DFT results

PBEsol ΔSCF on r2SCAN+rVV10 geometries run on pristine Mo(110), C atom (in C6H6N; bonded to H and 2 C, and to 2 Mo of the surface; one of 2 alike) of the adsorbed product of the step aniline → NHPh* + H* (aniline dissociates at a bond to H), adsorbed at a surface density of 0.89 × 10¹⁴ per cm² (remark: its lab check passed, but had no case like this; the product may have lower forms) finished: binding energy Eb of the carbon 1s level with respect to the Fermi energy after calibration to one experimental line = 284.68 eV
r2SCAN+rVV10 run on amorphous Al2O3 with 7.2 OH per nm², reaction O-H* + Mo(MeCp)(CO)2(NO) → O-Mo(CO)2(NO)* + MeCpH (Mo(MeCp)(CO)2(NO) = dicarbonyl(methylcyclopentadienyl)(nitrosyl)molybdenum) at a full inhibitor layer of acetic acid (bound by AcOH + OH* → C2H3O2* + H2O; 5.4 per nm²), less one molecule per cell,, 1.11 nm² cell (remark: an unconfirmed saddle; one patch of a glass that a learned potential made; the reference layer relaxed to a lower form; the slab has a lower form) finished: reacting H–C bond distance at the saddle point = 1.38 Å, reacting Mo–O bond distance at the saddle point = 2.15 Å, reacting O–H bond distance at the saddle point = 1.27 Å, shortest of the 5 reacting Mo–C distances at the transition state = 2.54 Å, TS Mo–C distance (reacting, longest of 5) = 3.85 Å